| crystal | theory | remark | result |
|---|---|---|---|
| I-42d AgInS2 (110) covered by I-42d AgGaSe2 (110), fit 2 | r²SCAN+rVV10 with dielectric-dependent hybrid r²SCAN band edges | not checked against measurements | barrier height for holes going from AgGaSe2 to AgInS2 0.37 eV; barrier height for electrons going from AgInS2 to AgGaSe2 0.22 eV |
| I4/mmm Ba4Sb2O(001) on F-43m SiC(110) | r²SCAN+rVV10 with HSE06 band edges | - | barrier height for holes going from Ba4Sb2O to SiC 1.82 eV; barrier height for electrons going from SiC to Ba4Sb2O 0.55 eV |